bcc indium, (001) face, 5.6-Å-thick slab
functional: PET-OMat-S (machine-learned potential)
surface energy: 0.41 J/m²
expt.: In (I4/mmm): mean surface energy = 0.6 J/m²

rhombohedral In5P3As2 [#160], (11-20) face, 4.3-Å-thick slab
functional: PBE
surface energy: 0.41 J/m²

tetragonal GeSiO4 [#113], (100) face, 6.5-Å-thick slab
functional: vdW-DF-C09
remark: doubtful: it includes the strain energy of another functional's geometry
surface energy: 1.50 J/m²

trigonal Pb2SnS2Te [#156], (11-20) face, 8.7-Å-thick slab
functional: PET-MAD-S 1.6 (machine-learned potential)
surface energy: 0.21 J/m²

tetragonal SrLaCuO4 (strontium lanthanum copper oxide) [#107], (100) face, 9.5-Å-thick slab
functional: SevenNet-l3i5 (machine-learned potential)
surface energy: 0.94 J/m²

Mg3Sn [P63/mmc], (0001) surface, 15.6 Å film
functional: PET-OMat-S (machine-learned potential)
surface energy: 0.49 J/m²

CoPd2Ni3 [Amm2], (010) surface, 7.5 Å film
functional: MACE-MPA-0 (machine-learned potential)
surface energy: 1.90 J/m²

monoclinic W3Ge2Si4 [#12], (010) face, 9.2-Å-thick slab
functional: PBE
surface energy: 2.01 J/m²

monoclinic HfZr5N6 (hafnium zirconium nitride) [#12], (100) face, 13.8-Å-thick slab
functional: r²SCAN
remark: doubtful: it includes the strain energy of another functional's geometry
surface energy: 1.61 J/m²

tetragonal Ni2TlS2 (nickel thallium sulfide) [#139], (101) face, 3.6-Å-thick slab
functional: PET-MAD-S 1.6 (machine-learned potential)
surface energy: 0.40 J/m²

trigonal NiCoS2 (nickel cobalt sulfide) [#164], (10-10) face, 11.6-Å-thick slab
functional: PBEsol
surface energy: 0.63 J/m²

AuCu3-type YSn3 [Pm-3m], (111) surface, 13.4 Å film
functional: PW91
remark: doubtful: it includes the strain energy of another functional's geometry
surface energy: 0.41 J/m²

TlGaSe2 [I4/mcm], (100) surface, 11.7 Å film
functional: r²SCAN
remark: doubtful: it includes the strain energy of another functional's geometry
surface energy: 0.18 J/m²

trigonal GaAlSb2 (gallium aluminum antimonide) [#156], (11-20) face, 4.4-Å-thick slab
functional: PBE
surface energy: 0.39 J/m²

Al2CO [P-6m2], (11-20) surface, 8.7 Å film
functional: r²SCAN
remark: doubtful: it includes the strain energy of another functional's geometry
surface energy: 1.39 J/m²

TiNiGe2 [Pmn21], (100) surface, 7.7 Å film
functional: PBEsol
surface energy: 1.31 J/m²

monoclinic RuNiGe2 (ruthenium nickel germanide) [#4], (001) face, 14.2-Å-thick slab
functional: PBEsol
surface energy: 2.19 J/m²

orthorhombic FeCoNi2 intermetallic [#25], (110) face, 4.1-Å-thick slab
functional: MEAM (force field)
surface energy: 1.80 J/m²

Nb (niobium), (110) face, 18.5-Å-thick slab
functional: EAM (force field)
surface energy: 2.04 J/m²
expt.: Nb (Im-3m): mean surface energy = 2.1 J/m² (high temperature, printed temperature unit doubtful)

trigonal Sc3C2F [#164], (11-20) face, 8.3-Å-thick slab
functional: PBEsol
surface energy: 2.23 J/m²

hexagonal Be2Mn intermetallic [#194], (10-10) face, 3.6-Å-thick slab
functional: PBE
remark: doubtful: it includes the strain energy of another functional's geometry
surface energy: 3.49 J/m²

RuCuAl2 [P4/mmm], (110) surface, 8.6 Å film
functional: SevenNet-l3i5 (machine-learned potential)
surface energy: 1.62 J/m²

rhombohedral BaHgO2 (barium mercury oxide) [#166], (11-20) face, 6.3-Å-thick slab
functional: PBEsol+D3(BJ)
surface energy: 0.73 J/m²

orthorhombic TiPdSi2 (titanium palladium silicide) [#31], (100) face, 3.9-Å-thick slab
functional: optB88-vdW
remark: doubtful: it includes the strain energy of another functional's geometry
surface energy: 1.36 J/m²

Ga4P2AsSb [R3m], (11-20) surface, 6.0 Å film
functional: MACE-MPA-0 (machine-learned potential)
surface energy: 0.54 J/m²

orthorhombic nickel monosilicide [#62], (001) face, 11.2-Å-thick slab
functional: r²SCAN
surface energy: 2.04 J/m²

hcp Pb [P63/mmc], (0001) surface, 11.9 Å film
functional: PET-OMat-S (machine-learned potential)
surface energy: 0.23 J/m²
expt.: Pb (fcc, Fm-3m): mean surface energy = 0.56 J/m²

anatase hafnium oxide, (001) face, 7.9-Å-thick slab
functional: r²SCAN
remark: doubtful: it includes the strain energy of another functional's geometry
surface energy: 1.50 J/m²

Pt2Al3 [P-3m1], (10-10) surface, 10.9 Å film
functional: PBEsol
surface energy: 2.10 J/m²

cubic TiWMoNi intermetallic [#216], (110) face, 6.6-Å-thick slab
functional: PBE
surface energy: 2.34 J/m²

orthorhombic Ga4AlAs4Sb [#44], (100) face, 4.1-Å-thick slab
functional: PBE
surface energy: 0.44 J/m²

rhombohedral AlCu intermetallic [#166], (10-10) face, 4.8-Å-thick slab
functional: PBE
surface energy: 0.99 J/m²